Task: estimate the DFT (r2SCAN) result for a (001) film of MgZr (about 10 Å thick ({100} on the underlying cubic axes)).
Answer: N(E) within ~0.2 eV of E_F 1.231 states/eV per atom